cadmium mercury telluride (Cd$_4$Hg$_3$Te$_7$) [C2, #5], vanadium at the cadmium position (site 3 of 4), 1 in 8 by DFT (PBEsol) (remark: doubtful: the moment doesn't fit the electron count, so bands are partly filled on this k-mesh) → calculated electronic gap between occupied and empty levels 0.000 eV
Ag-In compound Ag$_2$In [P$\bar{6}$2m, #189], cadmium at the indium position (site 1 of 2), 1 in 9 by r2SCAN meta-GGA → a-axis length 8.122 angstrom, cell parameter along the c axis 2.979 angstrom, ⟨d$_{NN}$⟩ (dopant site, 11-fold coordination) 2.915 angstrom, relative change in volume per atom -0.576 %
CuP2 [P21/c], (001) surface, 13.7 Å film by r2SCAN meta-GGA → ionisation energy 5.41 eV
Pt$_3$Ge$_2$Si$_2$ [P$\bar{1}$, #2] by r2SCAN+SOC → DOS within ~0.4 eV of E$_F$ 0.287 states/eV per atom
YNi2In [R-3m] by DFT (PBEsol) → DOS within ~0.2 eV of E$_F$ 0.640 states/eV per atom, avg. Fermi velocity v$_F$ 4.584 10⁵ m/s
Sb$_4$Te$_3$ [R$\bar{3}$m, #166], selenium at the tellurium position (3-fold site), 8.33% Se by r2SCAN meta-GGA → a-axis length 4.298 angstrom, cell parameter along the c axis 43.44 angstrom, ⟨d$_{NN}$⟩ (dopant site, 3-fold coordination) 2.822 angstrom, relative change in volume per atom -0.735 %
Mo$_2$WSSe$_5$ [Cm, #8] by DFT-LDA → calculated bandgap 0.93 eV
KRb3Cl8F4 [I4/mmm] by DFT-LDA (remark: doubtful) → harmonic mean of the directional hole effective masses 2.516 m₀
Ta-W-Mo compound Ta$_3$W$_4$Mo$_2$ [P$\bar{3}$m1, #164] by r2SCAN+SOC → DOS within ~0.2 eV of E$_F$ 0.406 states/eV per atom
CaCoSi [P4/nmm], (100) surface, 13.5 Å film by r2SCAN meta-GGA → ⟨d$_{NN}$⟩ 2.442 angstrom, extent of the slab's atomic coordinates along the surface normal 12.23 angstrom, shortest interatomic contact 2.177 angstrom
(001)-oriented Ni$_2$GeSi surface [P2$_1$/m, #11], 17.0 Å film by r2SCAN meta-GGA → ⟨d$_{NN}$⟩ 2.289 angstrom, extent of the slab's atomic coordinates along the surface normal 16.07 angstrom, shortest interatomic contact 2.245 angstrom
Ba-Sr-Mg compound BaSr$_5$Mg$_4$ [P4/mmm, #123] by TM → DOS within ~0.4 eV of E$_F$ 1.091 states/eV per atom
La$_8$As$_3$PS$_4$ [R$\bar{3}$m, #166], neutral arsenic self-interstitial, 32-atom cell by r2SCAN meta-GGA → maximum atomic displacement in the host lattice 2.551 angstrom
(11$\bar{2}$0)-oriented Ir surface [R$\bar{3}$m, #166], 10.8 Å film by DFT (PBEsol) → electron work function 5.05 eV; vs measured: Ir (Fm-3m): work function 5.67 eV (one particular crystal face)
Fe-Ru-Ir compound Fe$_2$RuIr$_8$ [C2/m, #12] by r2SCAN meta-GGA (remark: not the ground state) → DOS within ~0.4 eV of E$_F$ 0.823 states/eV per atom, spin polarization ratio near the Fermi energy -5.65 %, largest atomic spin magnetic moment 3.011 μB
CsRb4I5 [R-3m] by HSE06 hybrid DFT → cell volume per atom 53.1 Å3/atom
HgCd$_2$Zn$_2$MgTe$_6$ [Cm, #8] by HSE06 hybrid DFT → formation energy per atom -0.60 eV atom⁻¹
ZnCa$_2$NAs [P2$_1$/m, #11] by DFT (PBEsol) → formation energy per atom -0.93 eV atom⁻¹
Te [Pm-3m], Se substituting for Te, 1 in 64 by rMS-RPBEl (remark: doubtful: it includes the strain energy of another functional's geometry) → substitution energy 0.38 eV
thallium mercury gallium fluoride (TlHgGaF$_6$) [P312, #149], indium at the thallium position, 12.5% In by HSE06 hybrid DFT → calculated widest gap in the density of states around E$_F$ 3.288 eV, calculated electronic gap between occupied and empty levels 3.288 eV
ThCs$_2$Br$_5$I [I4mm, #107], neutral bromine vacancy (3-fold site), 36-atom cell by r2SCAN meta-GGA → net spin magnetic moment per cell 1 μB, largest atomic spin magnetic moment 0.370 μB
La-Ru-Ga compound LaRu$_2$Ga$_2$ [I4/mmm, #139], gold at the ruthenium position, 1 in 10 by HSE06 hybrid DFT → substitution energy -0.68 eV
L12 Rh$_3$Ta [Pm$\bar{3}$m, #221], tin at the tantalum position, 1 in 8 by DFT (PBEsol) → DOS within ~0.4 eV of E$_F$ 0.650 states/eV per atom
Hf5PtZn4 [P4/mmm] by HISS → DOS within ~0.4 eV of E$_F$ 0.384 states/eV per atom